Computed values

AlCd$_2$ (Immm) was studied in HSE06 hybrid DFT, where its DOS near E$_F$ (about ±0.2 eV) equals 0.279 states/eV per atom and its mean magnitude of the group velocity on the Fermi surface equals 14.36 10⁵ m/s.
Within HSE06 hybrid DFT, MoPdS$_4$ (P2$_1$/c) is found to have an E$_{form}$ of -0.32 eV per atom.
Within WC, cubic caesium lead chloride (under uniaxial strain of +3% in the [110] direction) is found to have a calculated bandgap energy of 1.82 eV.
cubic antiperovskite Ca$_3$GeO (Pm-3m) (+3% (001) biaxial strain) was studied in DFT (PBEsol), where its strain energy E$_s$ equals 15.06 meV/atom and its average in-plane stress (σ$_{xx}$ + σ$_{yy}$)/2 (tensile > 0) equals 3.859 GPa.
Pd3Sb (Pm-3m) was studied in PET-OMat-S (machine-learned potential), where its E$_{form}$ equals -0.37 eV per atom.
SnGe5 (Cm) (at 2 GPa) was studied in PET-MAD-S 1.6 (machine-learned potential), where its volume per atom equals 24.2 Å^3/atom.
CuLi$_7$ (Fmmm) (lattice parameters set to Au$_7$Cu values) was studied in HSE12, where its DOS near E$_F$ (about ±0.2 eV) equals 0.366 states/eV per atom.
Within HISS, Cu$_4$ScSr$_2$YZn$_4$ (C2/m) is found to have a volume per atom of 21.4 Å^3/atom.
Within MACE-MPA-0 (machine-learned potential), In$_3$Ru$_2$Ti$_3$ (P-62m) is found to have an E$_{form}$ of -0.34 eV per atom.
Within r2SCAN meta-GGA, NbO$_6$Pb$_2$Ta (P4/mmm) (under 12 GPa) is found to have a unit cell dimension a of 3.986 Å, a c lattice constant of 7.980 Å, a density ρ of 10.27 g/cm³, an average nearest-neighbor distance of 2.145 Å, a minimum distance from O to its nearest neighbors of 1.973 Å and a maximum distance from O to its first-shell neighbors of 2.017 Å.
Cu$_3$In$_4$Sn (P4mm) was studied in rev-vdW-DF2 (remark: doubtful: it includes the strain energy of another functional's geometry), where its E$_{form}$ equals 0.10 eV per atom.
Within HSE06 hybrid DFT, Ga$_3$Nb$_4$ (P6/mmm) is found to have an E$_{form}$ of -0.34 eV per atom.
Within r2SCAN meta-GGA, a two-dimensional structure of HfS$_2$Te$_2$Zr (remark: doubtful: the k-mesh, or the interpolation on it, may be too coarse; without LO-TO splitting) is found to have a maximum zone-center phonon frequency (no LO-TO splitting) of 298 cm⁻¹.
NiWS4 (P2/c) was studied in DFT (PBEsol), where its volume per atom equals 15.8 Å^3/atom.
Within r2SCAN+SOC, MoOs3 (Pmmn) is found to have a calculated bandgap energy of 0.00 eV.
Within DFT-LDA, Hg$_2$PoTe (P4/mmm) (under uniaxial strain of +3% in the [110] direction) is found to have a DOS near E$_F$ (about ±0.2 eV) of 0.570 states/eV per atom, a mean magnitude of the group velocity on the Fermi surface of 7.641 10⁵ m/s and a uniaxial stress (tension positive) of 3.041 GPa.